Calculated properties

## Zr3TiSe8 (No. 164)
GFN1-xTB (tight binding) results
remark: doubtful: it relaxed to a cell whose proportions differ from the given one's by over 8%
density of states within about 0.4 eV of the Fermi energy: 0.895 states/eV per atom
highest Γ-point phonon frequency of the simulation cell: 237.0 cm⁻¹

## Au5Al (P-62m), neutral H interstitial, 36-atom cell
BEEF-vdW results
density of states within about 0.4 eV of the Fermi energy: 0.296 states/eV per atom

## Pd4Zn2GaSn (No. 123), V(Zn)^{0} (14-fold site), supercell size: 32 atoms
r2SCAN results
density of states within about 0.4 eV of the Fermi energy: 0.363 states/eV per atom

## VCo2NiSi5 (No. 156), As(Si) (site 1 of 5), on 1 of 20 sublattice sites
r2SCAN results
density of states within about 0.4 eV of the Fermi energy: 0.238 states/eV per atom

## MnCoPd6 (No. 123)
HSE12s results
density of states within about 0.4 eV of the Fermi energy: 0.484 states/eV per atom
spin polarization near the Fermi level: -50.62 %
maximum local spin moment: 4.544 Bohr magnetons

## Zr3Mo3N4 (R32), neutral H interstitial, 40-atom cell
optB88-vdW results
density of states within about 0.4 eV of the Fermi energy: 0.522 states/eV per atom

## Mg3Rh2NiIn3 (No. 189)
SOGGA results
density of states within about 0.4 eV of the Fermi energy: 0.465 states/eV per atom

## NbTi2Si2C5 (No. 156)
r2SCAN+SOC results
density of states within about 0.4 eV of the Fermi energy: 0.308 states/eV per atom

## LaRhSi (P213), Ge substituting for Si, 1 in 8
PBEsol results
density of states within about 0.4 eV of the Fermi energy: 0.471 states/eV per atom

## HfZr2Ni3Ga3 (No. 38)
MS-B86bl results
density of states within about 0.4 eV of the Fermi energy: 0.443 states/eV per atom

## chromium metal (Cr) (No. 223), Mg(Cr) (12-fold site), 3.12% Mg doping
LDA results
density of states within about 0.4 eV of the Fermi energy: 0.888 states/eV per atom

## ZrWMo2S8 (No. 156), Fe(Mo) (site 2 of 2), on 1 of 8 sublattice sites
rVV10 results
density of states within about 0.4 eV of the Fermi energy: 0.227 states/eV per atom
spin polarization near the Fermi level: 21.63 %
total magnetic moment per cell: 1.966 Bohr magnetons
maximum local spin moment: 1.674 Bohr magnetons

## Zr5Si3N (No. 193), Ge(Si), on 1 of 12 sublattice sites
PBEsol results
density of states within about 0.4 eV of the Fermi energy: 0.441 states/eV per atom

## SrPd2Ga (P63/mmc), neutral Sr vacancy, 32-atom cell
HSE06 results
density of states within about 0.4 eV of the Fermi energy: 0.368 states/eV per atom

## zeta′-Au5Sn, Ta(Au) (next to 10 Au and 2 Sn), on 1 of 20 sublattice sites
optB86b-vdW results
density of states within about 0.4 eV of the Fermi energy: 0.360 states/eV per atom

## δ′-dititanium nitride (No. 141), Zr(Ti), on 1 of 20 sublattice sites
LDA results
density of states within about 0.4 eV of the Fermi energy: 0.493 states/eV per atom